Computed values

| formula | system | theory | remark | result |
|---|---|---|---|---|
| glassy O₆₆.₆₇Te₃₃.₃₃ | carbon incorporated on the oxygen site, site-averaged | HSE06 | this method failed its lab check; a learned potential made the glass; the carrier often lies away from the defect | (-/2-) charge transition level above the VBM 2.03 eV; (-/2-) charge transition level below the CBM 1.90 eV |
| amorphous In2O3 | interstitial Ni, mean over sites | HSE06 | this method failed its lab check; a learned potential made the glass; only 1 of 6 sites gave a value | (+/0) charge transition level above the VBM 2.98 eV; (+/0) charge transition level below the CBM -0.77 eV |
| glassy La₄₀O₆₀ | gadolinium incorporated on the lanthanum site, site-averaged | HSE06 | this method failed its lab check; a learned potential made the glass; the carrier often lies away from the defect | (0/-) charge transition level above the VBM 4.03 eV; (0/-) charge transition level below the CBM 0.73 eV |
| glassy Al₂₀La₂₀O₆₀ | nitrogen incorporated on the oxygen site, site-averaged | r2SCAN | the same calculation in HSE06 failed its lab check; a learned potential made the glass | (+/0) charge transition level above the VBM 1.05 eV; (0/-) charge transition level above the VBM 1.24 eV; (+/-) charge transition level above the VBM 1.14 eV |
| glassy O₆₀Sc₄₀ | carbon incorporated on the scandium site, site-averaged | r2SCAN | the same calculation in HSE06 failed its lab check; a learned potential made the glass | (+/0) charge transition level above the VBM 3.64 eV; (0/-) charge transition level above the VBM 2.51 eV; (+/-) charge transition level above the VBM 3.08 eV |
| glassy Hf₁₈.₁₈N₁₈.₁₈O₄₅.₄₅Si₁₈.₁₈ | silicon antisite on the oxygen site, site-averaged | HSE06 | this method failed its lab check in oxides; a learned potential made the glass; often metastable | (+/-) charge transition level above the VBM 2.92 eV; (+/-) charge transition level below the CBM 1.46 eV |
| amorphous Si3N4 | interstitial Zn, mean over sites | r2SCAN | the same calculation in HSE06 failed its lab check in oxides; a learned potential made the glass | (2+/+) charge transition level above the VBM 1.46 eV; (+/0) charge transition level above the VBM 1.49 eV; (2+/0) charge transition level above the VBM 1.48 eV |
| amorphous SiO2 | Ir on Si's site, mean over sites | HSE06 | this method failed its lab check; a learned potential made the glass; HSE06 spreads holes too much in silica | (+/0) charge transition level above the VBM 1.81 eV; (+/0) charge transition level below the CBM 5.68 eV; (0/-) charge transition level above the VBM 4.32 eV; (0/-) charge transition level below the CBM 3.18 eV; (-/2-) charge transition level above the VBM 6.36 eV; (-/2-) charge transition level below the CBM 1.13 eV |